Calculated properties

Hf3Pd2Ga4 (space group C2/m)
functional: r2SCAN meta-GGA
partial DOS of Hf 5d states at E$_{F}$ per eV and Hf atom: 1.12
partial DOS of Pd 4d states at E$_{F}$ per eV and Pd atom: 0.42
partial DOS of Ga 4s states at E$_{F}$ per eV and Ga atom: 0.028
partial DOS of Ga 4p states at E$_{F}$ per eV and Ga atom: 0.27

Ca2La3Pd2 (space group C2/m)
functional: r2SCAN meta-GGA
partial DOS of Ca 3d states at E$_{F}$ per eV and Ca atom: 0.37
partial DOS of La 5d states at E$_{F}$ per eV and La atom: 0.99
partial DOS of La 4f states at E$_{F}$ per eV and La atom: 0.085
partial DOS of Pd 4d states at E$_{F}$ per eV and Pd atom: 0.092

Pt$_{2}$RhNb (space group P4/mmm, No. 123)
functional: r2SCAN meta-GGA
partial DOS of Nb 4d states at E$_{F}$ per eV and Nb atom: 0.52
partial DOS of Rh 4d states at E$_{F}$ per eV and Rh atom: 0.31
partial DOS of Pt 5d states at E$_{F}$ per eV and Pt atom: 0.20

MnTaB$_{2}$ (space group Pnma, No. 62)
functional: r2SCAN meta-GGA
partial DOS of Ta 5d states at E$_{F}$ per eV and Ta atom: 0.39
partial DOS of Mn 3d states at E$_{F}$ per eV and Mn atom: 0.79
partial DOS of B 2p states at E$_{F}$ per eV and B atom: 0.088

LaRh6Sn4 (space group P-6m2)
functional: r2SCAN meta-GGA
partial DOS of La 5d states at E$_{F}$ per eV and La atom: 0.39
partial DOS of La 4f states at E$_{F}$ per eV and La atom: 0.052
partial DOS of Rh 4d states at E$_{F}$ per eV and Rh atom: 0.44
partial DOS of Sn 5s states at E$_{F}$ per eV and Sn atom: 0.055
partial DOS of Sn 5p states at E$_{F}$ per eV and Sn atom: 0.16

InNi$_{2}$Dy$_{2}$ (space group Cmmm, No. 65)
functional: r2SCAN meta-GGA
partial DOS of Dy 5d states at E$_{F}$ per eV and Dy atom: 0.49
partial DOS of Ni 3d states at E$_{F}$ per eV and Ni atom: 0.40
partial DOS of In 5s states at E$_{F}$ per eV and In atom: 0.041
partial DOS of In 5p states at E$_{F}$ per eV and In atom: 0.44

Sn$_{2}$CuBa (space group Cmcm, No. 63)
functional: r2SCAN meta-GGA
partial DOS of Ba 5d states at E$_{F}$ per eV and Ba atom: 0.46
partial DOS of Cu 3d states at E$_{F}$ per eV and Cu atom: 0.15
partial DOS of Sn 5s states at E$_{F}$ per eV and Sn atom: 0.047
partial DOS of Sn 5p states at E$_{F}$ per eV and Sn atom: 0.48

CuTi (space group P4mm, No. 99)
functional: r2SCAN meta-GGA
partial DOS of Ti 3d states at E$_{F}$ per eV and Ti atom: 0.83
partial DOS of Cu 3d states at E$_{F}$ per eV and Cu atom: 0.081

Sn$_{2}$Pd$_{9}$V (space group P4/mmm, No. 123)
functional: r2SCAN meta-GGA
partial DOS of V 3d states at E$_{F}$ per eV and V atom: 1.01
partial DOS of Pd 4d states at E$_{F}$ per eV and Pd atom: 0.16
partial DOS of Sn 5s states at E$_{F}$ per eV and Sn atom: 0.034
partial DOS of Sn 5p states at E$_{F}$ per eV and Sn atom: 0.26

IrFeLaGe$_{2}$ (space group I$\bar{4}$m2, No. 119)
functional: r2SCAN meta-GGA
partial DOS of La 5d states at E$_{F}$ per eV and La atom: 0.32
partial DOS of La 4f states at E$_{F}$ per eV and La atom: 0.060
partial DOS of Fe 3d states at E$_{F}$ per eV and Fe atom: 0.87
partial DOS of Ir 5d states at E$_{F}$ per eV and Ir atom: 0.46
partial DOS of Ge 4s states at E$_{F}$ per eV and Ge atom: 0.018
partial DOS of Ge 4p states at E$_{F}$ per eV and Ge atom: 0.14

InAu$_{4}$La$_{2}$Ge$_{3}$ (space group P$\bar{4}$m2, No. 115)
functional: r2SCAN meta-GGA
partial DOS of Ge 4p states at E$_{F}$ per eV and Ge atom: 0.35

Bi$_{3}$Au$_{8}$La (space group R3m, No. 160)
functional: r2SCAN meta-GGA
partial DOS of La 5d states at E$_{F}$ per eV and La atom: 0.47
partial DOS of La 4f states at E$_{F}$ per eV and La atom: 0.045
partial DOS of Au 5d states at E$_{F}$ per eV and Au atom: 0.051
partial DOS of Bi 6s states at E$_{F}$ per eV and Bi atom: 0.014
partial DOS of Bi 6p states at E$_{F}$ per eV and Bi atom: 0.38

Cu$_{2}$PdLa (space group Cmcm, No. 63)
functional: r2SCAN meta-GGA
partial DOS of La 5d states at E$_{F}$ per eV and La atom: 0.66
partial DOS of La 4f states at E$_{F}$ per eV and La atom: 0.079
partial DOS of Pd 4d states at E$_{F}$ per eV and Pd atom: 0.15
partial DOS of Cu 3d states at E$_{F}$ per eV and Cu atom: 0.073

La6Si2Te3Se (space group C2/m)
functional: r²SCAN+rVV10
partial DOS of La 5d states at E$_{F}$ per eV and La atom: 0.59
partial DOS of La 4f states at E$_{F}$ per eV and La atom: 0.076
partial DOS of Si 3p states at E$_{F}$ per eV and Si atom: 0.12
partial DOS of Te 5s states at E$_{F}$ per eV and Te atom: 0.002
partial DOS of Te 5p states at E$_{F}$ per eV and Te atom: 0.066
partial DOS of Se 4p states at E$_{F}$ per eV and Se atom: 0.041

YSc2HfAs4 (space group P2/m)
functional: r2SCAN meta-GGA
partial DOS of Y 4d states at E$_{F}$ per eV and Y atom: 0.24
partial DOS of Sc 3d states at E$_{F}$ per eV and Sc atom: 0.32
partial DOS of Hf 5d states at E$_{F}$ per eV and Hf atom: 0.48
partial DOS of As 4s states at E$_{F}$ per eV and As atom: 0.003
partial DOS of As 4p states at E$_{F}$ per eV and As atom: 0.073

AuRh$_{2}$Ti$_{2}$ (space group P4/mbm, No. 127)
functional: r2SCAN meta-GGA
partial DOS of Ti 3d states at E$_{F}$ per eV and Ti atom: 1.05
partial DOS of Rh 4d states at E$_{F}$ per eV and Rh atom: 0.27
partial DOS of Au 5d states at E$_{F}$ per eV and Au atom: 0.058

Rh$_{3}$Ca (space group C2/m, No. 12)
functional: r2SCAN meta-GGA
partial DOS of Ca 3d states at E$_{F}$ per eV and Ca atom: 0.15
partial DOS of Rh 4d states at E$_{F}$ per eV and Rh atom: 1.29

NiAu5Ga4 (space group C2/m)
functional: r2SCAN meta-GGA
partial DOS of Ni 3d states at E$_{F}$ per eV and Ni atom: 0.52
partial DOS of Au 5d states at E$_{F}$ per eV and Au atom: 0.095
partial DOS of Ga 4s states at E$_{F}$ per eV and Ga atom: 0.094
partial DOS of Ga 4p states at E$_{F}$ per eV and Ga atom: 0.37

VWSi4 (space group C2/m)
functional: r2SCAN meta-GGA
partial DOS of V 3d states at E$_{F}$ per eV and V atom: 0.93
partial DOS of W 5d states at E$_{F}$ per eV and W atom: 0.57
partial DOS of Si 3p states at E$_{F}$ per eV and Si atom: 0.062

La$_{3}$Ge$_{2}$Si$_{2}$ (space group C2/m, No. 12)
functional: r2SCAN meta-GGA
partial DOS of La 5d states at E$_{F}$ per eV and La atom: 0.44
partial DOS of La 4f states at E$_{F}$ per eV and La atom: 0.072
partial DOS of Ge 4s states at E$_{F}$ per eV and Ge atom: 0.013
partial DOS of Ge 4p states at E$_{F}$ per eV and Ge atom: 0.21
partial DOS of Si 3p states at E$_{F}$ per eV and Si atom: 0.14

YbMg2Sb2 (space group P-3m1)
functional: r²SCAN+rVV10
partial DOS of Yb 5d states at E$_{F}$ per eV and Yb atom: 0.008
partial DOS of Yb 4f states at E$_{F}$ per eV and Yb atom: 0.82
partial DOS of Sb 5s states at E$_{F}$ per eV and Sb atom: 0.00
partial DOS of Sb 5p states at E$_{F}$ per eV and Sb atom: 0.008

Zr$_{5}$Hf$_{2}$Sc$_{2}$ (space group C2/m, No. 12)
functional: r2SCAN meta-GGA
partial DOS of Sc 3d states at E$_{F}$ per eV and Sc atom: 1.05
partial DOS of Hf 5d states at E$_{F}$ per eV and Hf atom: 0.98
partial DOS of Zr 4d states at E$_{F}$ per eV and Zr atom: 1.26

PtTiP (space group Pnma, No. 62)
functional: r2SCAN meta-GGA
partial DOS of Ti 3d states at E$_{F}$ per eV and Ti atom: 0.48
partial DOS of Pt 5d states at E$_{F}$ per eV and Pt atom: 0.077
partial DOS of P 3p states at E$_{F}$ per eV and P atom: 0.039

NiSr$_{2}$O$_{4}$ (space group Fd$\bar{3}$m, No. 227)
functional: r²SCAN+U
partial DOS of Sr 4d states at E$_{F}$ per eV and Sr atom: 0.070
partial DOS of Ni 3d states at E$_{F}$ per eV and Ni atom: 0.54
partial DOS of O 2p states at E$_{F}$ per eV and O atom: 0.68

black P (space group Cmce, No. 64)
functional: r²SCAN+rVV10
partial DOS of P 3p states at E$_{F}$ per eV and P atom: 0.003

La$_{4}$Sb$_{2}$Te (space group I$\bar{4}$2d, No. 122)
functional: r²SCAN+rVV10
partial DOS of La 5d states at E$_{F}$ per eV and La atom: 1.35
partial DOS of La 4f states at E$_{F}$ per eV and La atom: 0.13
partial DOS of Sb 5s states at E$_{F}$ per eV and Sb atom: 0.008
partial DOS of Sb 5p states at E$_{F}$ per eV and Sb atom: 0.17
partial DOS of Te 5s states at E$_{F}$ per eV and Te atom: 0.007
partial DOS of Te 5p states at E$_{F}$ per eV and Te atom: 0.11

Cu$_{2}$AsSe$_{4}$ (space group P$\bar{4}$2m, No. 111)
functional: r2SCAN meta-GGA
partial DOS of Cu 3d states at E$_{F}$ per eV and Cu atom: 0.72
partial DOS of As 4s states at E$_{F}$ per eV and As atom: 0.032
partial DOS of As 4p states at E$_{F}$ per eV and As atom: 0.082
partial DOS of Se 4p states at E$_{F}$ per eV and Se atom: 0.90

Ti3CuGa3 (space group C2/m)
functional: r2SCAN meta-GGA
partial DOS of Ti 3d states at E$_{F}$ per eV and Ti atom: 0.95
partial DOS of Cu 3d states at E$_{F}$ per eV and Cu atom: 0.11
partial DOS of Ga 4s states at E$_{F}$ per eV and Ga atom: 0.015
partial DOS of Ga 4p states at E$_{F}$ per eV and Ga atom: 0.16

Al$_{3}$Pd$_{4}$Mg (space group P4/mmm, No. 123)
functional: r2SCAN meta-GGA
partial DOS of Pd 4d states at E$_{F}$ per eV and Pd atom: 0.21
partial DOS of Al 3p states at E$_{F}$ per eV and Al atom: 0.37

NdGeSi (space group Imma, No. 74)
functional: r2SCAN meta-GGA
partial DOS of Nd 5d states at E$_{F}$ per eV and Nd atom: 0.41
partial DOS of Ge 4s states at E$_{F}$ per eV and Ge atom: 0.091
partial DOS of Ge 4p states at E$_{F}$ per eV and Ge atom: 0.22
partial DOS of Si 3p states at E$_{F}$ per eV and Si atom: 0.20

BiPtLa$_{3}$ (space group Cmcm, No. 63)
functional: r²SCAN+rVV10
partial DOS of La 5d states at E$_{F}$ per eV and La atom: 1.03
partial DOS of La 4f states at E$_{F}$ per eV and La atom: 0.10
partial DOS of Pt 5d states at E$_{F}$ per eV and Pt atom: 0.11
partial DOS of Bi 6s states at E$_{F}$ per eV and Bi atom: 0.020
partial DOS of Bi 6p states at E$_{F}$ per eV and Bi atom: 0.25

Mn$_{2}$VAs$_{4}$ (space group C2/m, No. 12)
functional: r2SCAN meta-GGA
partial DOS of V 3d states at E$_{F}$ per eV and V atom: 0.45
partial DOS of Mn 3d states at E$_{F}$ per eV and Mn atom: 0.25
partial DOS of As 4s states at E$_{F}$ per eV and As atom: 0.013
partial DOS of As 4p states at E$_{F}$ per eV and As atom: 0.21